Computed values

## phosphorus impurity replacing the silicon atom at site 1 (surrounded by 4 Si) in atomic layer 2 of sample 3 of an amorphous Ti0.50(Si,Ge)0.50 contact to Si0.5Ge0.5
DFT (r2SCAN) results
added volume ΔV from the dopant: 6.30 Å3
energy remaining after the dopant is removed: -0.00084 eV
magnitude of the residual volume change after removing the dopant: 1.5 Å3

## S-on-Ge defect in atomic layer 5 (site 3, next to 1 Ge and 3 Si atoms) of the Si0.5Ge0.5/amorphous Ti0.33(Si,Ge)0.67 junction, sample 4
DFT (r2SCAN) results
added volume ΔV from the dopant: 4.34 Å3
energy remaining after the dopant is removed: 0.0015 eV
magnitude of the residual volume change after removing the dopant: 0.21 Å3